Computed values

Within DFT (PBEsol), tetragonal Fe2Cd25S27 (space group I4mm, No. 107) (middle dopant pair) (remark: doubtful) is found to have a pair binding energy (negative = bound) of 0.241 eV.

Within AM05, the (010) surface plane of monoclinic HfBi2FeO6 (space group P21/c, No. 14) (thickness t = 9.0 Å) is found to have a maximum spin magnetic moment on a single atom of 3.571 μ_B.

Within DFT (PBEsol), a neutral copper interstitial defect (Cu_{i}) in tetragonal Al6GaYN8 (space group P-42m, No. 111) (32-atom cell, μ_i = μ_i(pure element)) is found to have a formation enthalpy of 5.2 eV.

A neutral Nb vacancy (site 2 of 4) in Nb2CN (space group P3m1) (32-atom cell, from the pure elements) was studied in r2SCAN meta-GGA, where its formation enthalpy equals 2.8 eV.

A zirconium atom occupying a hafnium lattice site (Zr_{Hf}) (3-fold site) in orthorhombic Co2Hf5Sb (space group Fmmm, No. 69) (1 out of 20) was studied in r2SCAN meta-GGA, where its average DOS within approximately ±0.4 eV of the Fermi level equals 0.919 states/eV per atom.

tetragonal NiTiGe2 (space group P4/nmm, No. 129) was studied in MACE-MPA-0 (machine-learned potential), where its shear modulus (VRH average) equals 64.19 GPa, its Young's modulus (Voigt–Reuss–Hill average) equals 163.7 GPa, its C11 equals 190.4 GPa, its C12 equals 95.83 GPa, its C13 equals 95.73 GPa and its C33 equals 146.6 GPa.

Within HSE06 hybrid DFT, the (010) surface plane of monoclinic VRbCl6 (space group C2/m, No. 12) (thickness t = 17.2 Å) is found to have a computed energy gap of 2.0 eV.

A slab model of the (010) surface of SnZn5Sc6 (slab thickness ca. 7 Å, Miller indices {110} in the underlying cubic lattice, Mg substitution at the outermost Sc positions) was studied in r2SCAN meta-GGA, where its workfunction equals 4.0 eV.

A neutral carbon interstitial defect (C_{i}) in cubic PdRhV6 (space group Pm-3, No. 200) (32-atom cell, μ_i = μ_i(pure element)) was studied in HSE06 hybrid DFT (remark: doubtful: it includes the strain energy of another functional's geometry), where its formation enthalpy equals 1.0 eV.

Within DFT (PBEsol), tetragonal CuAuYSi2 (space group I-4m2, No. 119) (remark: without LO-TO splitting) is found to have an ω_max(Γ) of 485 cm-1.

The (010) surface plane of monoclinic Mo2N3 (space group Cm, No. 8) (thickness t = 12.8 Å) was studied in optB88-vdW (remark: doubtful: it includes the strain energy of another functional's geometry), where its specific surface energy equals 2.6 J m⁻².

Mg4TeSe3 (space group Pm-3m) was studied in DFT (PBEsol), where its median energy of optical excitations equals 5.055 eV and its formation energy referenced to the Fm-3m phases of MgSe and MgTe equals 43.43 meV/atom.